First-principles data

r²SCAN run on YInGaN₃(100) surface in P2₁, 10.6 Å slab finished: EA = 4.27 eV
HSE run on PbGe₂Br₆ in R-3m, neutral lithium interstitial defect (Liᵢ), 36-atom simulation cell (remark: doubtful: the cells may differ in a second way, such as a distortion that only some of them made, so their differences needn't come from the stated change) finished: theoretical width of the largest electronic gap close to EF = 2.851 eV
r²SCAN+D3(BJ)+SOC run on Ti₃Bi(101) surface in I4/mcm, 11.8 Å slab (remark: doubtful: it includes the strain energy of another functional's geometry) finished: specific surface energy = 1.74 J/m^2
r²SCAN run on Cs₂CdSnTe₄ in I-42m finished: electron effective mass = 0.42 m0
r²SCAN run on ScHfCu in I4mm finished: unit cell dimension a = 3.174 Å, lattice parameter c = 11.29 Å
N12 run on LiFeAl₂O₆ in C2/m, ruthenium-for-iron substitution (Ru_{Fe}), site fraction 1/5 (remark: not the ground state; doubtful: it includes the strain energy of another functional's geometry) finished: substitution energy = 0.77 eV
GGA-PBEsol run on Be₂Y₂SiO₇ in P-42₁m finished: formation energy per atom = -3.25 eV atom⁻¹
HSE run on VNi₅, thin film exposing the (110) face, approx. thickness: 9 Å, orientation: {311} (parent cubic basis) finished: work function Φ = 4.69 eV